Computed values

A (001)-oriented film of Ni₂AuCu₈ (roughly 11 angstroms thick, using the ordered phase's crystallographic axes, outermost copper atoms replaced by platinum) was studied in r2SCAN, where its density of states within about 0.2 eV of the Fermi level equals 0.546 states/eV per atom. MgFeIr₂ in No. 225 was studied in PBEsol+DMFT, where its largest lasting moment of a d shell in the paramagnet equals 2.802 μB and its largest instantaneous moment of a d shell equals 2.978 μB. Within HSE06, a neutral Ga-on-Li antisite (site 2 of 2) in Li3AlGa2O6 in C2/m (36-atom cell, from the pure elements) (remark: doubtful: it includes the strain energy of another functional's geometry) is found to have a formation energy of 6.19 eV. Substitutional zinc on the gallium site (site 3 of 3) in Ga₅Al₂As₇ in No. 44 (on 1 of 10 sublattice sites) was studied in LDA (remark: doubtful: it includes the strain energy of another functional's geometry), where its substitution energy equals 1.00 eV. Substitutional lead on the bismuth site in LuBi₂O₄At in No. 123 (on 1 of 8 sublattice sites) was studied in BLYP (remark: doubtful: it includes the strain energy of another functional's geometry), where its substitution energy equals -0.04 eV. ZrTi₆Sn₄ in No. 166 was studied in r2SCAN, where its density of states within about 0.4 eV of the Fermi level equals 0.988 states/eV per atom. A neutral niobium-site vacancy in NbMoSi in No. 62 (24-atom supercell) was studied in PBEsol, where its density of states within about 0.4 eV of the Fermi level equals 0.614 states/eV per atom. Within r²SCAN+rVV10, the (010) surface of MnBiSe2Br in Pnma (8.0 Å film) (remark: not the ground state) is found to have a calculated band gap of 1.49 eV. Within r2SCAN, neutral antisite bromine on the lead sublattice (site 1 of 2) in CsNaPb₂Br₆ in No. 146 (40-atom supercell) is found to have a largest shift of a host atom of 1.089 Å. NbV3N5 in Cm was studied in PBEsol, where its formation energy equals -1.15 eV/atom. Within BEEF-vdW, RuNi₄Ag₃ in No. 1 is found to have a density of states within about 0.4 eV of the Fermi level of 1.307 states/eV per atom, a spin polarisation near the Fermi level of -43.09 % and a largest spin moment on one atom of 0.606 μB. Si substituting for As (site 6 of 6) in InGa3Al2As6 in P1 (1 in 12) was studied in HSE06 (remark: doubtful: it includes the strain energy of another functional's geometry), where its substitution energy equals 2.35 eV. Within optB86b-vdW, a (110)-oriented film of MgYPt₂ (ca. 7 Å thick) is found to have a work function of 3.97 eV. Within TPSS, substitutional magnesium on the lead site in pyrite-type lead dioxide in No. 205 (dopant: Mg, 12.5%) is found to have a calculated gap between filled and empty levels of 0.000 eV. the (100) Ta₄W₄Mo₃ surface in No. 12 (14.3-Å-thick slab) was studied in HSE06 (remark: doubtful: it includes the strain energy of another functional's geometry), where its surface energy equals 3.47 J/m2. Within MACE-MPA-0 (machine-learned potential), InAl₄BP₆ in No. 8 is found to have a transverse speed of sound in a polycrystal of 3.722 km/s and an elastic Debye temperature of 455.3 K. Within HSE06, substitutional platinum on the palladium site (site 2 of 2) in Pd₂Al in No. 62 (on 1 of 16 sublattice sites) (remark: doubtful: it includes the strain energy of another functional's geometry) is found to have a substitution energy of -0.16 eV. A neutral Ru-on-Li antisite in LiRuO3 in C2/m (30-atom cell, from the pure elements) was studied in r2SCAN, where its formation energy equals 2.11 eV. Measurements on Ga2S3 (Cc) find a band gap of 3.2 eV. monoclinic gallium(III) sulfide was studied in HSE06, where its calculated widest gap near the Fermi level equals 2.921 eV and its calculated gap between filled and empty levels equals 2.921 eV. A neutral Cu vacancy (next to 3 Al, 1 Co, 3 Cu and 4 Hf) in Hf2CoCu3Al2 in P3m1 (32-atom cell) was studied in PBEsol, where its density of states within about 0.4 eV of the Fermi level equals 0.563 states/eV per atom. Hf₅C₄N in No. 87 was studied in HSE03, where its calculated band gap equals 0.00 eV. Within optB88-vdW, substitutional germanium on the antimony site (next to 3 Ag) in Ba₂AgAuSb₂ in No. 187 (on 1 of 8 sublattice sites) is found to have a density of states within about 0.4 eV of the Fermi level of 0.264 states/eV per atom. Within PBEsol, substitutional silver on the platinum site in Rh₂Pt in No. 164 (on 1 of 9 sublattice sites) is found to have a substitution energy of 0.82 eV. Within PBEsol, a neutral oxygen-site vacancy (site 3 of 8) in BaSr₃Zr₄O₁₂ in No. 6 (40-atom simulation cell, with respect to the elemental phases) is found to have a formation energy of 6.67 eV.